CaBa$_{2}$C$_{6}$O$_{6}$N$_{6}$ (R$\bar{3}$, #148), electron trapped by its own lattice distortion by r2SCAN -> E$_{trap}$ 0.81 eV, level position below the CBM 2.62 eV, strain energy of the distorted lattice 1.81 eV
SrBi3 (Pm-3m), (110) surface, ending in half a plane of Bi over SrBi by r2SCAN+rVV10 -> surface energy σ 0.6 J/m²
Co$_{3}$YBa$_{4}$O$_{12}$ (C2/m, #12) by r2SCAN -> saturation magnetization 0.17 T, DOS spin polarization at E$_{F}$ -100 %
C54 titanium digermanide (Fddd, #70), dilute Ca impurity by r2SCAN (remark: it replaces Ti; with a chemical potential of -1.33 eV for the replaced atom) -> heat of solution with respect to the pure elemental solute 0.70 eV
Ta$_{6}$O$_{19}$Te$_{2}$ (P6$_{3}$/m, #176), substitutional fluorine impurity at the oxygen site (F$_\text{O}$), Wyckoff 12i, x = 0.0, y = 0.75, z = 0.16, growth conditions giving the defect its lowest formation energy by r2SCAN+rVV10 with HSE06 band edges (remark: further charges may be stable) -> defect formation energy ΔH$_{D}$,q (q = +1, E$_{F}$ = E$_{V}$) -2.10 eV
CeNiAs (P-6m2), (10-11) surface, ending in Ni over Ce and, on the other side, ending in As over Ce by r2SCAN -> surface energy averaged over both terminations 1.11 J/m², mean surface stress (f$_{xx}$ + f$_{yy}$)/2 (tension positive) 0.7 N/m
Sc$_{5}$Si$_{3}$ (P6$_{3}$/mcm, #193), (10$\bar{1}$1) surface, outermost layer a half layer of Sc, subsurface Si, Sc, ScSi, Sc, Si and 2 Sc by r2SCAN -> direction-averaged surface stress (tensile positive) 1.1 N/m
Al$_{3}$AgAs$_{2}$Se$_{2}$ (P$\bar{4}$m2, #115), (001) surface, outermost layer a half layer of Ag, subsurface Se, from the bulk band edges by HSE06 -> electron affinity χ 3.3 eV
AlYSr$_{2}$S$_{5}$ (Cmc2$_{1}$, #36), (010) surface, outermost layer S, subsurface S, from the bulk band edges by r2SCAN -> ionization potential 6.9 eV
Ta$_{2}$Ba$_{3}$O$_{7}$ (Cmmm, #65) by r2SCAN+rVV10 -> overall nucleus-to-nucleus thickness of the 2D sheet 8.30 Å, interlayer d-spacing of the bulk 13.56 Å, shortest interatomic distance between layers 5.38 Å
AlInAu$_{2}$Sr (P4/nmm, #129), (100) surface, outermost layer AlInAu2Sr, subsurface AlInAu2Sr by r2SCAN -> vacuum work function 3.8 eV
SI$_{2}$O$_{6}$ (iodosyl sulfate) (C2/c, #15), hydrogen at an interstitial site (H$_\text{i}$), in equilibrium with the host's decomposition products by r2SCAN+rVV10 with HSE06 band edges -> formation energy with the Fermi level at midgap 1.10 eV